At the r2SCAN+rVV10 level, YScCSe(11-20) surface (R3m) (3.6 Å thick) shows a computed smallest direct gap of 1.538 eV.